gallium(III) nitride, substitutional S on the N site complexed with substitutional Sc on the Ga site, charge +1, atom: Ga with 3 N at 1.91 to 1.92 Å and 1 S at 2.25 Å, 2.3 Å from the defect | PBEsol ΔSCF on r2SCAN geometries (remark: such values missed their lab check, which had only other elements) | ΔE_B(Ga 2p) relative to the perfect crystal 0.65 eV
amorphous oxide of In and Ga in the atomic ratio 1:5, Ga atom (with a share of the trapped electrons; neighbours O at 1.87, 1.89 and 1.91 Å; nearest metal In at 2.74 Å; 1.62 Å from the defect) at an O vacancy (charge 0; the missing O was bonded to 1 In and 2 Ga; nearest metals Ga at 1.6 Å, Ga at 2.1 Å, In at 2.2 Å, Ga at 3.0 Å and Ga at 3.3 Å) | r2SCAN ΔSCF (remark: not checked against measurements; a learned potential made the glass) | Ga 2p XPS binding energy shift vs. the mean over Ga atoms in the defect-free film -0.32 eV
amorphous In-Ga oxide (In:Ga = 2:1), Ga atom (with a share of the trapped electrons; neighbours O at 1.88, 1.91, 1.95 and 2.11 Å; nearest metal Ga at 2.49 Å; 2.09 Å from the defect) at an O vacancy holding one H (charge -1; as H on metal; the missing O was bonded to 2 In and 2 Ga; nearest metals In at 1.9 Å, Ga at 2.1 Å, In at 2.2 Å, Ga at 2.3 Å and Ga at 3.4 Å) | r2SCAN ΔSCF (remark: not checked against measurements; a learned potential made the glass; it may ionize in a larger cell; metals trap two of the electrons, and in HSE06 such forms are almost never as stable as charge +1; includes a lasting rearrangement of the glass; without the cell's charged background, about 0.2 eV higher per unit of positive charge) | Ga 2p XPS binding energy shift vs. the mean over Ga atoms in the defect-free film -0.51 eV
amorphous mixed oxide of indium, gallium and zinc in the atomic proportions 1:4:1, Ga atom (with a share of the trapped electrons; neighbours O at 1.87, 1.93 and 2.01 Å; nearest metal In at 2.56 Å; 3.28 Å from the defect) at interstitial H (charge -1; as a hydroxyl; nearest metals In at 2.4 Å, Ga at 2.5 Å, Ga at 2.7 Å, In at 2.8 Å and In at 2.8 Å) | HSE06 ΔSCF on r2SCAN geometries (remark: not checked against measurements; a learned potential made the glass; metals trap two of the electrons, and in HSE06 such forms are almost never as stable as charge +1; includes a lasting rearrangement of the glass; without the cell's charged background, about 0.2 eV higher per unit of positive charge) | Ga 2p XPS binding energy shift vs. the mean over Ga atoms in the defect-free film -0.46 eV